First-principles data

Task: estimate the DFT (r2SCAN) result for W2CuAl5 intermetallic (P4/mmm) ([100] axis strained uniaxially by -0.8%).
Answer: mean atomic volume 14.4 A^3/atom

Task: estimate the DFT (PBEsol) result for ordered SnS0.5Te0.5 (P4/mmm) (pressure: 2 GPa).
Answer: minimum optical phonon frequency ω_min at the Γ point (imaginary modes negative) -88.04 1/cm